Computed values

| Formula | Symmetry | System | Theory | Remark | Result |
|---|---|---|---|---|---|
| BeHBO3 | P1 | - | r2SCAN0 | - | computed E$_{g}$ (direct) 10.23 eV; volumetric mass density 2.81 g/cm3; energy above the convex hull of competing phases 55 meV/atom |
| Cu3 La4 O12 Re1 | No. 59 | - | r2SCAN | the magnetic order is undecided | magnetization M 0.10 μB/atom |
| Fe1 S4 Sc1 Ti1 | No. 74 | - | r2SCAN | - | maximum local magnetic moment 3.24 μ_B; saturation magnetization 0.26 T; unsigned degree of spin polarisation at E$_{F}$ 100 %; energy advantage of parallel spin alignment over the best alternative arrangement 20 meV per magnetic atom |
| Pa1 Rb1 Se3 | No. 221 | - | PBEsol | - | volumetric mass density 5.68 g/cm3 |
| Fe2 Ge4 Li1 Ni6 | No. 191 | - | r2SCAN | - | magnetization M 0.00 μB/atom |
| K1 Ni1 O2 | No. 129 | - | r2SCAN+U | - | volumetric mass density 3.77 g/cm3 |
| C2 Fe1 Y3 | No. 47 | - | r2SCAN | - | volumetric mass density 5.14 g/cm3; cohesive energy 5.67 eV atom⁻¹; DOS at the Fermi level 0.343 per eV per atom |
| As1 La2 P2 | No. 129 | - | rev-vdW-DF2 | - | magnetization M 0.00 μB/atom |
| Hg1 O2 Tl2 | No. 20 | - | r2SCAN+rVV10 | - | shear modulus μ 11 GPa; elastic modulus (E) 28 GPa |
| F12 Li2 Pd5 | No. 12 | - | r2SCAN | - | maximum local magnetic moment 1.36 μ_B; saturation magnetization 0.00 T; energy advantage of parallel spin alignment over the best alternative arrangement -48 meV per magnetic atom |
| F6 Lu1 Rb1 Yb1 | No. 107 | - | r2SCAN | - | volumetric mass density 6.50 g/cm3; energy above the convex hull of competing phases 73 meV/atom; cohesive energy 5.25 eV atom⁻¹ |
| Lu2 O4 Ra1 | No. 227 | - | HSE06 | - | computed energy gap 3.90 eV |
| KSn2I5 | I4/mcm | - | r2SCAN+rVV10 | - | average volume per atom 37.7 Å³/atom |
| K3 O10 Sc3 Zr2 | No. 63 | compare: mixture | LDA against the same mixture | - | LDA decomposition energy (compound minus competing-phase mixture) 21 meV/atom |
| B2 TiRu | No. 221 | - | r2SCAN | - | magnetization M 0.00 μB/atom |
| BaZn2BiAs | Pnma | - | r2SCAN | - | magnetization M 0.00 μB/atom |
| B4 Cr3 | No. 71 | no spin | r2SCAN | - | bulk elastic modulus 317 GPa |
| Ba7 Ge1 Hg1 Mn1 | No. 129 | - | r2SCAN | - | volumetric mass density 4.31 g/cm3; cohesive energy 2.46 eV atom⁻¹; DOS at the Fermi level 0.77 per eV per atom |
| Fe1 N2 Th1 | No. 123 | no spin | r2SCAN | - | formation enthalpy -0.97 eV atom⁻¹ |
| UOF4 | R3m | - | r2SCAN | - | volumetric mass density 5.63 g/cm3; energy above the convex hull of competing phases 27 meV/atom; cohesive energy 5.43 eV atom⁻¹ |
| BAsO3 | R3c | - | HSE06 | - | computed energy gap 5.37 eV |
| Ag1 Cl4 Li1 Rb2 | No. 122 | - | HSE06 | - | computed E$_{g}$ (direct) 4.99 eV |
| Ba2CuTcO6 | I4/mmm | - | r2SCAN | - | average volume per atom 13.2 Å³/atom |
| antiperovskite Fe$_{3}$PdN | - | - | PBE | - | volumetric mass density 8.35 g/cm3; energy above the convex hull of competing phases -39 meV/atom; cohesive energy 4.86 eV atom⁻¹; DOS at the Fermi level 0.79 per eV per atom |